Simulation summary

Compound, System, Method, Remark, Result
amorphous Si3N4 with 4.3 NH2 and 4.3 NH per nm², "reaction N-H* + Hf(NEtMe)4 → N-Hf(NEtMe)3* + HNEtMe (Hf(NEtMe)4 = tetrakis(ethylmethylamido)hafnium) at a full inhibitor layer of acetylacetone (enol) (bound by Hacac + NH2* → C5H7O2* + NH3; 3.4 per nm²), 1.16 nm² cell, gas at 10 Pa", transition-state theory on ωB97M-V//r²SCAN+rVV10, "not checked against measurements; from a constrained structure, not a true saddle; its edge-sharing tetrahedra may be unusually reactive; one patch of a glass that a learned potential made; the final products' energy is unknown; the slab has a lower form; with estimated vibrations", "log10 of the net rate per site in s⁻¹, ignoring competing reactions (150 °C) -83.8; log10 of the net rate per site in s⁻¹, ignoring competing reactions (250 °C) -68.7; log10 of the net rate per site in s⁻¹, ignoring competing reactions (350 °C) -58.5"
In₂O₃ in the amorphous state, "O atom (bonded to 4 In; 3.24 Å from the defect) at interstitial H (charge -1; as a hydroxyl; nearest metals In at 2.6 Å, In at 2.7 Å, In at 2.8 Å, In at 2.8 Å and In at 3.1 Å)", HSE06 on r²SCAN geometries, "such values missed their lab check; a learned potential made the glass; it may ionize in a larger cell; metals trap two of the electrons, and in HSE06 such forms are almost never as stable as charge +1; includes a lasting rearrangement of the glass", quadrupole coupling C_Q of ¹⁷O -1.72 MHz